| Crystal | Symmetry | Functional | Result |
|---|---|---|---|
| orthorhombic MgZr6Fe2 | Immm, orthorhombic | r²SCAN | largest spin moment within a sphere 1.50 μB |
| tetragonal CeNiGa6 | P4/mmm, tetragonal | r²SCAN | largest spin moment within a sphere 0.98 μB |
| NiGaCrO4 | Imma | r2SCAN+U | largest spin moment within a sphere 2.43 μB; best other order less best altermagnet -6.6 meV per magnetic atom |
| BiMn2O2(PO4) | Pnma | r2SCAN+U | largest spin moment within a sphere 4.17 μB; mean spin splitting in the top 1 eV of filled states 0.002 eV; mean spin splitting in the bottom 1 eV of empty states 0.010 eV; best other order less best altermagnet 1.1 meV per magnetic atom |